{"formula": "BaO6SnSrZr", "sg": "No. 216", "xc": "HSE06", "calculated band-gap energy [eV]": 6.02}
{"formula": "Cu2GeS3TeZn", "sg": "No. 1", "xc": "r2SCAN", "calculated band-gap energy [eV]": 0.71}